DFT results

CoWSi (No. 38), under uniaxial strain of +1.6% in the [010] direction by DFT-PBE => density of electronic states g(E) within roughly 0.4 eV on either side of the Fermi level 0.610 states/eV per atom, energy relative to the unstrained structure 3.400 meV atom⁻¹, uniaxial tensile stress (negative in compression) 5.481 GPa
Sc2InAlN4 (P2/m), +1.8% shear strain between [100] and [010] by DFT-PBEsol => average distance from each atom to its closest neighbor 2.172 Å, shortest Al nearest-neighbour distance 2.130 Å, longest center-to-vertex distance in the Al coordination polyhedron 2.194 Å
ordered Hf0.5Zr0.5GeO4 (No. 82), (001) plane strained biaxially by -1.5% by DFT-PBE => energy relative to the unstrained structure 7.186 meV atom⁻¹, half-trace of the in-plane stress tensor (compression negative) -7.082 GPa
BiSbSeTe2 (No. 12) by PBE+D3(BJ) => V/N 30.8 Å3/atom